Calculated properties

r2SCAN+rVV10 predicts that the reaction HF(g) → HF(surface, split or whole) on H-saturated Si(111) (one H bonded to each top Si atom) after 5.2 HF per nm² have been adsorbed (surface unit cell of 1.15 nm²) (remark: this method missed its lab check on metals; a rebuilt layer, which a real surface needn't reach) has a mean ΔE<sub>rxn</sub> from 3.5 nm⁻² up to this coverage of -1.16 eV. r2SCAN predicts that tetragonal P42/nmc HfO<sub>2</sub> with Gd substituting 12.5% of the cation sites and charge-compensating vacancies on 3.12% of the O sites (lattice-matched to the polar phase's (111) plane under +2% biaxial strain, own minimum-energy orientation, cation disorder from a single Hf<sub>28</sub>Gd<sub>4</sub>O<sub>62</sub> SQS) (remark: the same calculation in r2SCAN+rVV10 missed its lab check; the tetragonal cell is distorted, and is tetragonal only on average) has a relative energy with respect to the ferroelectric Pca2_1 film of -13.3 meV per formula unit. r2SCAN ΔSCF on r2SCAN+rVV10 geometries predicts that a surface Ti atom (bonded to H and 7 Si, and to C of the adsorbate; level with the adsorbate-free surface's top heavy atom) beside intact adsorbed SiH3(NiPr2) on clean C54 TiSi<sub>2</sub>(001) surface (at a coverage of 0.64/nm²) (remark: its lab check passed, but had no case like this; the thin slab distorts; the surface is metastable, as it has a lower form; a bond of the surface opens) has a Ti 2p3/2 CLS relative to the substrate component of 0.55 eV, a Ti 2p3/2 CLS in the initial-state approximation, relative to the substrate peak of 0.95 eV and a final-state relaxation term in BE(Ti 2p3/2) − BE(substrate Ti 2p3/2) of -0.40 eV. transition-state theory on HSE06-D3(BJ)//r2SCAN+rVV10 predicts that the reaction O-H* + O-Sb(NMe2)2* → (O)2Sb(NMe2)* + HNMe2 (later ligand exchange; following O-H* + Sb(NMe2)3 → O-Sb(NMe2)2* + HNMe2; the grafted Sb is bonded to one O of the surface) on amorphous SiO2 with 4.1 OH per nm² (1.45 nm² cell) (remark: r2SCAN+rVV10 missed its lab check on barriers; may be largely strain; one patch of a glass that a learned potential made; the products lie above the transition state) has a common logarithm of the reaction rate constant over the barrier (s⁻¹) at T = 100 °C of 10.1, a common logarithm of the reaction rate constant over the barrier (s⁻¹) at T = 200 °C of 10.6, a common logarithm of the reaction rate constant over the barrier (s⁻¹) at T = 300 °C of 10.9 and a common logarithm of the reaction rate constant over the barrier (s⁻¹) at T = 400 °C of 11.1. optB88-vdW//rev-vdW-DF2 predicts that Ni(CH<sub>2</sub>CHCH<sub>2</sub>)<sub>2</sub>* → Ni(CH<sub>2</sub>CHCH<sub>2</sub>)(CH<sub>2</sub>CHCH)* + H* on Al/Ni-terminated NiAl(110) with 10.7 H per nm² already adsorbed (0.94 nm² surface supercell) (remark: the same calculation in rev-vdW-DF2 missed its lab check on clean surfaces' barriers; the layer rearranges into a higher form than its reference, and a lower one may exist) has a reaction barrier measured from the adsorbed reactant of 1.41 eV, an energy of the activated complex relative to the reactant in the gas phase of 0.49 eV and a change in apparent activation energy relative to the clean surface, both measured from the gas phase of 0.71 eV. r2SCAN predicts that a B interstitial (B<sub>i</sub>) in cubic zinc sulfide (in the lowest-energy configuration along its migration path) (remark: a rival form or path lies close; not checked against measurements) has a lowest eigenvalue of the elastic dipole tensor in charge state -1, with the Fermi level at the VBM (positive for lattice expansion) of 7.2 eV, a middle eigenvalue of the elastic dipole tensor, charge state -1, E<sub>F</sub> at the valence band maximum (positive for lattice expansion) of 8.1 eV and a largest principal value of the elastic dipole tensor in charge state -1 with the Fermi level at the VBM (positive for lattice expansion) of 11.1 eV. PBEsol on HSE06 geometries gives substitutional Cd (CdGe) in diamond-cubic germanium (space group Fd-3m, No. 227) (at the measured lattice, charge -1, spin 1/2, about Cs symmetry, nucleus: Cd with 4 Ge at 2.51 to 2.58 Å, part of the defect, 2.58 Å from the atom with the most spin) (remark: probably depends on the cell's size; sensitive to the k-mesh; rough, as it's sensitive to the k-mesh; the isotropic part lacks core polarization) an isotropic part of the hyperfine interaction with cadmium-111 of 20.0 MHz and an axial part (A∥ − a<sub>iso</sub>)/2 of the cadmium-111 hyperfine interaction of -32.5 MHz. optB88-vdW//rev-vdW-DF2 gives the reaction Rh(CH2CHCHCH2)(Cp)* + O* → Rh(CH2CHCHCH2)* + cyclo[CH(O)CHCHCHCH]* on Rh(100) (remark: the same calculation in rev-vdW-DF2 missed its lab check; an adsorbate's ring lies on the surface, and has nearly left its metal; only an estimate, as no saddle converged) a ΔE‡ from the separately adsorbed reactants of 1.39 eV. HSE06 gives the C-La pair (CO–LaHf) in m-hafnium oxide (charge -2, spin 1/2, on the O site with 4 Hf at a mean 2.20 Å, about C1 symmetry, nucleus: Hf with 6 O at 2.05 to 2.34 Å and 1 C at 2.15 Å, 2.15 Å from the atom with the most spin) a N↑ − N↓ in the atom's Voronoi cell of 0.018 electrons and a N<sub>d</sub>↑ − N<sub>d</sub>↓ in the atom's PAW sphere of 0.016 electrons. r2SCAN predicts that an In atom (bonded to 5 O; 2.44 Å from the defect) at an O vacancy holding one H (charge +1; as H on metal; the missing O was bonded to 1 In and 2 Ga; nearest metals Ga at 1.8 Å, Ga at 1.9 Å, In at 2.4 Å, Ga at 3.2 Å and Ga at 3.5 Å) in amorphous InGaZnO_x (In/Ga/Zn molar ratio 1/4/1) (remark: not checked against measurements; a learned potential made the glass; without the cell's charged background, about 0.2 eV higher per unit of positive charge; with the core hole its sign may differ) has an initial-state In 1s core-level binding energy shift relative to the In average in the defect-free film of 0.42 eV and an initial-state In 1s core-level binding energy shift relative to the same atom in the defect-free structure of 0.38 eV. HSE06 (relaxed in HSE06) gives F on O's site in amorphous InGaZnO4 of low density (5.53 g/cm³) (at an O site originally bonded to Ga at 1.85 Å, Zn at 1.87 Å, Zn at 1.97 Å) (remark: a learned potential made the glass; not checked against measurements; one site in one model; may include the glass's own relaxation; the glass itself moved as HSE06 relaxed it) a Fermi level, counted upwards from the conduction band minimum, at which the ion takes two electrons and parts into a neutral O vacancy and a distant ion (charge +1) of 0.79 eV. r2SCAN gives the N-N pair (NO–NO) in bixbyite indium oxide (charge +3, C2 symmetry, local vibrational mode: the only one, mainly a stretch of N-N) (remark: its lab check passed, but had no case like this) a change in harmonic vibrational wavenumber upon ¹⁵N labeling of both ¹⁴N atoms in the defect of -61.7 cm-1. ωB97M-V//ωB97X-D3(BJ) predicts that the gas-phase abstraction Ru(cymene)(chd) + OH → Ru(cyclo[CH2CHCHCHCHCH])(cymene) + H2O (chd: 1,3-cyclohexadiene, cymene: p-cymene) has an Eckart κ(T) for the highest transition state at T = 100 °C of 1, an Eckart κ(T) for the highest transition state at T = 200 °C of 1, an Eckart κ(T) for the highest transition state at T = 300 °C of 1 and an Eckart κ(T) for the highest transition state at T = 400 °C of 1. r2SCAN gives the Mg-Sn pair (MgGa–SnGa) in ZB gallium arsenide (net charge 0 e) (remark: such values missed their lab check, which had only other elements; one k-point can split like atoms by about 0.3 eV) an initial-state Ga 2p BE shift vs. pristine bulk (one atom, 3.5 Å from defect center) of -0.02 eV, an initial-state Ga 2p BE shift vs. pristine bulk (one atom, 4.5 Å from defect center) of -0.10 eV, an initial-state Ga 2p core-level binding-energy shift relative to the perfect crystal, averaged over 4 atoms 5.3 Å from the defect center of -0.12 eV and an initial-state Ga 2p BE shift vs. pristine bulk (one atom, 6.0 Å from defect center) of -0.14 eV. r2SCAN predicts that an O vacancy holding one H (charge +1) in In-Ga-O in the amorphous phase (In:Ga at. ratio 2:1) (remark: not checked against measurements; a learned potential made the glass; with the core hole its sign may differ; some sites aren't minima in HSE06; some sites include a lasting rearrangement of the glass) has an initial-state O 1s ΔBE scatter (1σ) among 24 sites, each averaged over O within 4 Å of the defect, relative to the same atoms without the defect of 0.10 eV. RPBE on r2SCAN+rVV10 geometries predicts that a wurtzite Al<sub>0.67</sub>Sc<sub>0.33</sub>N(0001) capacitor with short-circuited Pt(111) electrodes (8 cation planes, zigzag-chain alloy, strained fcc platinum electrodes, atomically sharp interfaces, single domain, Nb interlayer substituting the first metal plane of the top electrode, polarization pointing away from the top electrode) (remark: the same calculation in HSE06 missed its lab check; an electrode reconstructed) has a Φ<sub>n</sub> (P pointing away from the interface) of 0.71 eV, an electron Schottky barrier height with polarization pointing toward the interface of 2.05 eV, a hole barrier Φ<sub>h</sub> at the interface with negative bound polarization charge of 2.35 eV and a depth of the valence-band maximum below the electrode Fermi level (P toward the interface) of 1.01 eV.